amorphous InGaZnO4 (quenching rate = 270 K/ps) with one O atom replaced by F, at an O site originally bonded to Zn at 1.93 Å, In at 2.06 Å, In at 2.13 Å
functional: r2SCAN meta-GGA
remark: a learned potential made the glass; not checked against measurements; one site in one model
Fermi level, counted upwards from the conduction band minimum, at which the ion takes two electrons and parts into a neutral O vacancy and a distant ion (charge +1): 0.99 eV

O-site Cl in amorphous In-Ga mixed oxide ([In]:[Ga] = 3:1), at an O site originally bonded to Ga at 1.84 Å, Ga at 1.98 Å, In at 2.24 Å, In at 2.43 Å
functional: HSE06 hybrid DFT
remark: a learned potential made the glass; not checked against measurements; one site in one model; includes a lasting rearrangement of the glass
Fermi level, counted upwards from the conduction band minimum, at which the ion takes two electrons and parts into a neutral O vacancy and a distant ion (charge +1): 0.99 eV

O-site Cl in amorphous In-Ga mixed oxide ([In]:[Ga] = 1:2), at an O site originally bonded to Ga at 1.94 Å, Ga at 1.97 Å, In at 2.19 Å
functional: DD-PBE0
remark: a learned potential made the glass; not checked against measurements; one site in one model
Fermi level, counted upwards from the conduction band minimum, at which the ion takes two electrons and parts into a neutral O vacancy and a distant ion (charge +1): 0.44 eV

O-site Cl in amorphous Ga-Zn mixed oxide ([Ga]:[Zn] = 1:5), at an O site originally bonded to Ga at 1.80 Å, Ga at 1.82 Å, Zn at 1.96 Å
functional: DD-PBE0
remark: a learned potential made the glass; not checked against measurements; one site in one model; includes a lasting rearrangement of the glass
Fermi level, counted upwards from the conduction band minimum, at which the ion takes two electrons and parts into a neutral O vacancy and a distant ion (charge +1): 0.05 eV